Simulation summary

Task: estimate the r2SCAN result for ScMg2Sn2 [Cmcm].
Answer: Re(ε) at 633 nm -8.4 and imaginary part of the dielectric function at 633 nm 32

Task: estimate the r2SCAN result for orthorhombic Ge8RuY4 [Pmm2].
Answer: Re(ε) at 633 nm -0.45 and imaginary part of the dielectric function at 633 nm 14

Task: estimate the r2SCAN result for ε-Cu15Si4.
Answer: Re(ε) at 633 nm -4.6 and imaginary part of the dielectric function at 633 nm 16

Q: What does r2SCAN give for tetragonal Bi2Pd9Sn [P4/mmm]?
A: The Re(ε) at 633 nm is -8.7 and the imaginary part of the dielectric function at 633 nm is 35.